RuO2(101) (P4_2/mnm)/ZrO2(110) (P2_1/c) stack | r2SCAN+rVV10 | shortest nearest-neighbour distance across the interface 2.04 Å | dipole potential step across the interface 0.769 eV
Tm(10-11) (P6_3/mmc)/Cs2GeF6(111) (Fm-3m) stack, fit 4 | r2SCAN+rVV10 | shortest nearest-neighbour distance across the interface 2.09 Å | dipole potential step across the interface 2.37 eV
Pt(111) (Fm-3m)/GaS(0001) (P6_3/mmc) stack | r2SCAN+rVV10 | shortest nearest-neighbour distance across the interface 2.46 Å | dipole potential step across the interface 1.14 eV
W(110) (Im-3m)/HfO2(001) (P4_2/nmc) stack, fit 3 | r2SCAN+rVV10 | shortest nearest-neighbour distance across the interface 2.12 Å | dipole potential step across the interface 0.209 eV